Se-substituted In2O3 (Ia-3, 6.25% of the In sublattice, dopant concentration 1.9×10²¹ cm⁻³) (periodic array of neutral dopants, site beside 6 O, at the undoped r2SCAN lattice, site symmetry 1, no spin-orbit coupling) was studied in r²SCAN (remark: not checked against measurements; another form is close in energy, and other methods may prefer it; one dopant per cell can't show mixed charge states), where its free-electron count per dopant equals 1.
A C atom (in a molecule with no bond to the surface; bonded to 3 C and Ru; one of 2 alike) of intact adsorbed Ru(EtCp)2 on amorphous Si3N4 with 4.3 NH2 and 4.3 NH per nm² (coverage 0.86 per nm²) was studied in PBEsol ΔSCF on r2SCAN+rVV10 geometries (remark: not checked against measurements; one small patch, and a learned potential made the glass; the surface is metastable, as it has a lower form), where its core-level C 1s binding-energy shift (relative to C bonded to 3 C and Ru in gaseous Ru(EtCp)2) equals -1.00 eV.
Within ωB97X-D3(BJ), the reactant complex of the gas-phase abstraction Al(CH3CH(CH3)O)(CH3)2 + Br → Al(CH3CH(CH3)O)(CH2)(CH3) + HBr (doublet) is found to have a ΔS with respect to the free reactants at 298 K and 1 bar of -121.9 J/(mol K), an Al···Br separation in the additional bonding contact between the reactants of 2.28 Å, a Mayer bond index of the additional Al–Br bond joining the two reactants of 1.07, an overall charge on the first reactant's atoms by Hirshfeld (stockholder) partitioning of 0.23 e and an α minus β electron population on the first reactant's atoms of 0.96.
The reaction Zr(CH3COO)3* + F* + CH3COOH(g) → Zr(CH3COO)4* + HF(g) at a top Zr atom (originally bonded to 6 F; already out on the surface, 6.4 Å from its lattice site) on fluorinated monoclinic ZrO2(-111), with 18.0 F per nm² (in a rebuilt form of the surface, 1.33 nm² cell) was studied in HSE06-D3(BJ)//r2SCAN+rVV10 (remark: not checked against measurements; includes a rearrangement of the surface; the surface has many rebuilt forms, and lower ones may exist; the surface is metastable, as it has a lower form), where its ligand uptake energy (negative = exothermic) equals 0.12 eV.
Zn2SnO4 (P4122) with W on 25% of the Sn sites (3.1×10²¹ cm⁻³) (periodic array of neutral dopants, at the undoped r2SCAN lattice, no spin-orbit coupling) was studied in r²SCAN (remark: the same calculation in HSE06 missed its lab check; dopant states pin the Fermi level, so the carrier count is an estimate), where its Fermi level position with respect to the valence band edge (EF − Ev) equals 2.703 eV and its blue shift of the absorption edge equals 0.686 eV.
Within DD-PBE0 on HSE06 geometries, Al on Ti's site next to a vacancy of O in tetragonal SrTiO3 (I4/mcm) (charge +2, spin 1/2, on the O site with 4 Sr and 2 Ti at a mean 2.49 Å, about C1 symmetry, nucleus: Sr with 12 O at 2.65 to 2.91 Å, 2.79 Å from the atom with the most spin) (remark: some of the distortion may be the host's own; the isotropic part lacks core polarization) is found to have a strontium-87 Fermi-contact hyperfine coupling of 3.63 MHz and an axial part (A∥ − A_iso)/2 of the ⁸⁷Sr hyperfine interaction of 0.21 MHz.
an isolated Ag adatom on a 1T-ZrS2 monolayer was studied in transition-state theory on PBEsol with r2SCAN+rVV10's prefactor (remark: the same calculation in r2SCAN+rVV10 missed its lab check on barriers), where its per-path rate constant for hopping in the lowest-barrier direction at 25 °C equals 4.8e+07 s⁻¹, its per-path rate constant for hopping in the lowest-barrier direction at 100 °C equals 4e+08 s⁻¹, its per-path rate constant for hopping in the lowest-barrier direction at 250 °C equals 4.5e+09 s⁻¹ and its per-path rate constant for hopping in the lowest-barrier direction at 400 °C equals 1.7e+10 s⁻¹.
Within r2SCAN ΔSCF on HSE06 geometries, a Ga atom (bonded to 1 O at 1.87 Å and 3 N at 1.92 to 2.07 Å; 2.8 Å from the defect's centre; 1.6 Å into the GaN from the interface) at an N vacancy with added 2 H (charge 0; spin moment 1 μB; 0.3 Å into the amorphous SiO2 from the interface) in a stack of SiO2 on GaN(1-100) (remark: atoms' shifts narrowly missed their lab check; one small model of the interface; the mean of any spin-split line; atoms move off their sites; a lower structure may be missing) is found to have a Ga 2p binding energy shift referenced to the average in the interior of defect-free GaN of 0.56 eV.
A fluorine interstitial defect paired with vanadium on the silicon site in 4H-silicon carbide (P63mc) (4H polytype, charge +1, spin 1/2, on the quasi-cubic site of Si, about C1 symmetry, nucleus: Si with 4 C at 1.82 to 1.97 Å and 1 V at 2.57 Å, 2.57 Å from the atom with the most spin) was studied in HSE06, where its site spin magnetisation (Voronoi-cell integration) equals 0.012 electrons, its s contribution to the site's PAW-sphere spin magnetisation equals 0.002 electrons, its spin-up minus spin-down p occupation in the atom's PAW sphere equals -0.004 electrons and its d contribution to the site's PAW-sphere spin magnetisation equals 0.008 electrons.
Within r2SCAN with semicore states, an O atom (bonded to 3 In and 1 Zn at 1.94 to 2.36 Å) in amorphous In-Ga-Zn oxide (In:Ga:Zn = 5:1:3) (defect-free, quenched sample 5) (remark: such values missed their lab check; a learned potential made the glass) is found to have a NQCC C_Q for ¹⁷O of 2.25 MHz.
The band of the Ru-F stretch of F bonded to Mo and Ru (mixed with the antisymmetric Mo-F stretch of F bonded to Mo and Ru; 3 modes per cell) at the reacting site after the step MoF6 → MoF5* + F* on bare (0001)-oriented Ru (1.0 nm² cell) was studied in PBEsol (remark: the product may have lower forms), where its mean length of the bonds involved in the stretch equals 2.155 Å.
Within HSE06 ΔSCF on r2SCAN geometries, P on Si's site next to a vacancy of Hf in HfSiO4 (I41/amd) (charge -1, atom: Hf with 7 O at 1.96 to 2.22 Å, 3.6 Å from the defect) (remark: such values missed their lab check, which had only other elements; the frozen core may make Hf's shifts 10 to 20% too large) is found to have a Hf 4f core-level shift (CLS) referenced to the ideal bulk crystal of -0.53 eV.
Within RPBE on rescaled r2SCAN geometries, C_i in ditantalum nitride (P-31m) (most stable site, C taken from diamond) (remark: not checked against measurements; the lowest interstitial has a host atom off its site, which may take a high barrier to reach; in the undisturbed crystal it would dissolve less, bind to vacancies more strongly and perhaps move faster) is found to have a solution energy E_sol excluding zero-point energy of -0.24 eV.
In-for-N substitution at one site in the top plane of the N-terminated epsilon-TaN(10-11) surface (In relaxes off the site) was studied in RPBE on rescaled rev-vdW-DF2 geometries (remark: the same calculation in rev-vdW-DF2 missed its lab check on pure metals; metastable, as the impurity lies lower away from the site; reference state: metastable, as a structure with a displaced host atom lies over 1 eV lower), where its ΔE_seg (this site minus the equivalent site at 4.8 Å depth) equals -8.66 eV.
Within binary-encounter-Bethe (BEB) theory on G0W0 levels//ωB97X-D3(BJ), gaseous AlH2(SMe) (name: dihydrido(methanethiolato)aluminium) (remark: not checked against measurements) is found to have a total electron ionization cross section at 70 eV of 11.2 Å², a total electron ionization cross section at 100 eV of 10.4 Å², a total electron ionization cross section at 200 eV of 7.73 Å², a total electron ionization cross section at 500 eV of 4.31 Å² and a total electron ionization cross section at 1000 eV of 2.55 Å².
Within DD-RSH-CAM, K_Al in rhombohedral aluminum fluoride (remark: this charge state isn't settled) is found to have a r_min(K–F), charge state q = +1 of 2.23 Å, a potassium displacement from the lattice site in the +1 charge state of 1.11 Å, a r_min(K–F), charge state q = -1 of 2.24 Å, a potassium displacement from the lattice site in the -1 charge state of 0.06 Å, a r_min(K–F), charge state q = -2 of 2.27 Å and a potassium displacement from the lattice site in the -2 charge state of 0.01 Å.